Computed values

crystal; symmetry; method; remark; result
Ag4Cl5; P-1; r2SCAN+rVV10; -; "width of the hyperbolic frequency range 0.22 eV; interband ε2 averaged over 800–2500 nm 3.3"
Sc2GaAl2; P4/mbm; r2SCAN; -; ρ × λ (worst axis) 18.7 ×10⁻¹⁶ Ω m²
Sr3Zn4Ge4; Immm; r2SCAN; -; "reflectance at 450 nm 57 %; reflectance at 550 nm 58 %; reflectance at 633 nm 53 %; reflectance at 650 nm 52 %"
Sc2VNi9; P4/mmm; r2SCAN; -; computed Eg 0.00 eV
MnFeIrSi; F-43m; r2SCAN; -; "number of 3p electrons per silicon atom in filled states 3.1; silicon 3p band centre (filled states only, Fermi level at zero) -5.22 eV"
Ba2AgGa; P21/m; r2SCAN; metallic, and in good metals electrons carry most of the heat; "bulk/shear modulus ratio 2.68; longitudinal wave velocity 2.67 km s⁻¹; transverse wave speed cT 1.33 km s⁻¹; mean sound speed 1.50 km s⁻¹; θD 135 K; theoretical minimum κL 0.27 W m⁻¹ K⁻¹"
LaFe6Al6; Immm; r2SCAN; -; "magnetization 0.79 T; spin polarisation P(EF) -11 %"
K2PdC2; P-3m1; r2SCAN; -; "me* (∥ ab) 0.75 m_e; me*[001] 0.22 m_e"
La2Mg4NiRh; Amm2; r2SCAN; -; "number of 4d electrons per rhodium atom in filled states 8.7; rhodium 4d band centre (filled states only, Fermi level at zero) -2.26 eV"
C5H11NNiO7S; P21; r2SCAN+rVV10; -; "elastic constant C44 20.2 GPa; elastic constant C55 5.9 GPa; elastic constant C66 11.9 GPa; elastic constant C15 -2.1 GPa; elastic constant C25 -0.9 GPa; elastic constant C35 -2.3 GPa"
inverse perovskite potassium auride oxide; -; r2SCAN+rVV10; -; computed Eg 0.64 eV
KNa2CuBr4; Cmcm; r2SCAN+rVV10 shifted to the HSE06 gap; -; "refractive index na at 589 nm 1.78; index of refraction for b-polarized light (589 nm) 1.76; c-axis refractive index at 589 nm 1.75"